With r2SCAN meta-GGA, we obtain for orthorhombic intermetallic YSc2Sn4 [#71] a computed band gap of 0.00 eV. Calculations on monoclinic ordered SnMoSe1.5Te2.5 [#8] (at 8 GPa) with r²SCAN+rVV10 yield a computed band gap of 0.00 eV. Calculations on monoclinic H1 S2 Sb1 [#12] with HSE06+D3 yield a computed band gap of 1.99 eV. With DD-r²SCANH, we obtain for cubic Ba2AlNbO6 (barium aluminum niobium oxide) [#225] (-1% biaxial strain in the (111) plane) a computed band gap of 5.27 eV. With HSE06 hybrid DFT, we obtain for monoclinic Ba2 In1 P1 Sb1 [#11] (at 2 GPa) a computed band gap of 0.00 eV. Calculations on monoclinic MgZnHg4Se6 (magnesium zinc mercury selenide) [#8] with HLE16 yield a computed band gap of 0.86 eV. With MGGAC, we obtain for monoclinic In2F3 (indium fluoride) [#12] a computed band gap of 1.47 eV. With HSE06 hybrid DFT, we obtain for rhombohedral Ga2 Ge1 O6 Zn1 [#146] (on the lattice of ZnIn2GeO6) a computed band gap of 3.11 eV.